PBEsol ΔSCF on r²SCAN+rVV10 geometries gives an N atom (in a molecule with no bond to the surface; bonded to N and C; accepting an H bond from O) of intact adsorbed benzotriazole on amorphous SiO2 with 4.1 OH per nm² (coverage 0.69 per nm²) (remark: not checked against measurements; one small patch, and a learned potential made the glass; the surface is metastable, as it has a lower form) a core-level N 1s binding-energy shift (relative to N bonded to N and C in gaseous benzotriazole) of 0.27 eV.